When rhombohedral Ni2ScSn2Ti in R3m is calculated with DFT-r2SCAN, the L* value is 76, the CIE a* is -2, the b* value is 1 and the C* value in CIELAB color space is 2.
We ran r2SCAN+U on monoclinic CoO6ScSr2 in C2/m and found that its L* value is 57, its CIE a* is -3, its b* value is 11 and its C* value in CIELAB color space is 11.
We ran DFT-r2SCAN on orthorhombic HfZr2 in Cmcm and found that its L* value is 83, its CIE a* is -2, its b* value is 1 and its C* value in CIELAB color space is 3.
We ran DFT-r2SCAN on Au8Al in I4/mmm and found that its L* value is 84, its CIE a* is 13, its b* value is 16 and its C* value in CIELAB color space is 21.
When cubic CuMgPtSc in F-43m is calculated with DFT-r2SCAN, the L* value is 73, the CIE a* is 14, the b* value is 7 and the C* value in CIELAB color space is 15.
We ran DFT-r2SCAN on orthorhombic Ir6RhW5 in Immm and found that its L* value is 83, its CIE a* is -1, its b* value is 2 and its C* value in CIELAB color space is 2.
We ran r2SCAN+rVV10 on monoclinic As2La6SbSe3 in C2/m and found that its L* value is 59, its CIE a* is -7, its b* value is -2 and its C* value in CIELAB color space is 7.
When hexagonal As2Er2Ni in P63/mmc is calculated with DFT-r2SCAN, the L* value is 70, the CIE a* is -2, the b* value is 2 and the C* value in CIELAB color space is 3.
We ran DFT-r2SCAN on tetragonal AgAuBa4 in P4/mmm and found that its L* value is 71, its CIE a* is 3, its b* value is 39 and its C* value in CIELAB color space is 39.
When cubic NbTi2V in F-43m is calculated with DFT-r2SCAN, the L* value is 75, the CIE a* is 1, the b* value is -1 and the C* value in CIELAB color space is 1.
When hexagonal GaHfMg in P63/mmc is calculated with DFT-r2SCAN, the L* value is 77, the CIE a* is 0.00, the b* value is -5 and the C* value in CIELAB color space is 5.
When monoclinic BiLa4PTe2 in P2/m is calculated with r2SCAN+rVV10, the L* value is 61, the CIE a* is 0.00, the b* value is -5 and the C* value in CIELAB color space is 5.
We ran DFT-r2SCAN on Y2Ni3Si in P63/mmc and found that its L* value is 78, its CIE a* is -1, its b* value is 0.00 and its C* value in CIELAB color space is 1.
When monoclinic Au2Pd8Te in C2/m is calculated with DFT-r2SCAN, the L* value is 83, the CIE a* is 0.00, the b* value is 4 and the C* value in CIELAB color space is 4.
We ran DFT-r2SCAN on orthorhombic Al2PdPt2ZnZr3 in Amm2 and found that its L* value is 81, its CIE a* is -1, its b* value is 5 and its C* value in CIELAB color space is 5.
When orthorhombic Al3GaIrSr in Pmma is calculated with DFT-r2SCAN, the L* value is 79, the CIE a* is -3, the b* value is -2 and the C* value in CIELAB color space is 3.